{"compound": "silver triflate", "space_group": "#148", "method": "r²SCAN+rVV10", "energy separation ΔE to the next valence band [eV]": 0.34}
{"compound": "KNa2AsO4", "space_group": "#121", "method": "DFT (r2SCAN)", "energy separation ΔE to the next valence band [eV]": 0.00}
{"compound": "AgAsS", "space_group": "#62", "method": "DFT (r2SCAN)", "energy separation ΔE to the next valence band [eV]": 0.29}
{"compound": "rubidium cerium magnesium selenide Rb2Ce2MgSe6", "space_group": "#12", "method": "r²SCAN+rVV10", "energy separation ΔE to the next valence band [eV]": 0.00}
{"compound": "huntite-type holmium aluminum borate", "method": "DFT (r2SCAN)", "energy separation ΔE to the next valence band [eV]": 0.01}
{"compound": "cesium terbium thulium telluride Cs3TbTm2Te6", "space_group": "#12", "method": "r²SCAN+rVV10", "energy separation ΔE to the next valence band [eV]": 0.00}
{"compound": "C7H6BrNO", "space_group": "#19", "method": "r²SCAN+rVV10", "energy separation ΔE to the next valence band [eV]": 0.00}
{"compound": "Na6HCl5", "space_group": "#12", "method": "DFT (r2SCAN)", "energy separation ΔE to the next valence band [eV]": 1.35}